compound & case & functional & C 2p contribution to the orbital occupied by the extra electron in the fragmented anion [%] & O 2p contribution to the orbital occupied by the extra electron in the fragmented anion [%] & proportion of the fragmented anion's extra-electron orbital not accounted for by shells occupied in the isolated atoms [%] & root-mean-square radius of the orbital occupied by the excess electron in the dissociated anion [angstrom] \\
\hline
gaseous Pt(CO)3(py) & name: tricarbonyl(pyridine)platinum & ωB97M-V//ωB97X-D3(BJ) & 64 & 24 & 13 & 2.4 \\